Computed values

Bi3Mn2, (0001)-oriented film, ~9 Å thick, outermost Mn replaced by Cr / HSE03 / electron work function: 3.7 eV
Ga2AlB5N8 (Pm) / r2SCAN+D3(BJ)-ATM / theoretical largest energy gap near the Fermi level: 4.290 eV / theoretical electronic gap between occupied and empty levels: 4.290 eV
Au4RuSc5 (P4/mmm, #123) / HSE06 / theoretical electronic band gap: 0.0 eV
HgIn4P4S (R3m, #160), Ga_In (site 2 of 4), 1 out of 16 / r2SCAN / unit cell dimension a: 4.158 Å / c-axis length: 51.10 Å / ⟨d⟩ from the doped site to its 4 NNs: 2.410 Å / per-atom volume change ΔV/V0: -1.203 %
HfN6TiZr4 (P3m1, #156), V_N⁰ (site 6 of 6), relative to the pure elements, supercell of 36 atoms / r2SCAN+SOC / defect formation energy: 3.6 eV
LuScC3N6 (R3) / PET-OMAD-S (machine-learned potential) / bulk modulus K: 85 GPa
Pt2CuAgBi4 (P2/m) / PBEsol / electronic DOS in a window of about ±0.4 eV centered on the Fermi energy: 0.398 states/eV per atom / excess enthalpy over a mechanical mixture of P-3m1 PtAgBi2 and P-3m1 PtCuBi2: 13.30 meV atom⁻¹
Ti5Ru3, (110) film, about 9 Å thick / SOGGA / electronic DOS in a window of about ±0.2 eV centered on the Fermi energy: 0.743 states/eV per atom
GeLa2MgO6 (R-3, #148), Mg_La⁰, relative to the pure elements, supercell of 30 atoms / r2SCAN / defect formation energy: 5.9 eV
(1 0 0)-oriented Cd4MgS5 surface (I-4m2, #119), 4.1 Å thick / mBEEF (remark: doubtful: it includes the strain energy of another functional's geometry) / γ_surf: 0.4 J/m^2
(1 0 0)-oriented AuCo2Hf2 surface (P4/mbm, #127), 3.5 Å thick / PET-OMat-S (machine-learned potential) / γ_surf: 1.8 J/m^2
(10-10)-oriented GeSSc2 surface (R-3m, #166), 5.4 Å thick / r2SCAN / mean nearest-neighbour distance: 2.561 Å / extent of the slab's atomic coordinates along the surface normal: 5.521 Å / minimum atomic pair distance r_min: 2.467 Å
WIrRh (P21/m), (010) surface, 8.7 Å film / HSE06 / electron work function: 5.1 eV
(1 1 0)-oriented Mo3Nb surface (Fm-3m, #225), 11.2 Å thick / HSE06 / electron work function: 4.5 eV
ZrTiNi2Ge2 (R3m) / MACE-MPA-0 (machine-learned potential) / bulk modulus K: 142 GPa
(11-20)-oriented CoPdPt2 surface (R-3m, #166), 4.1 Å thick / PBEsol / electronic DOS in a window of about ±0.2 eV centered on the Fermi energy: 1.506 states/eV per atom / spin polarization near EF: -61.34 % / largest single-site spin moment (m_max): 2.160 Bohr magnetons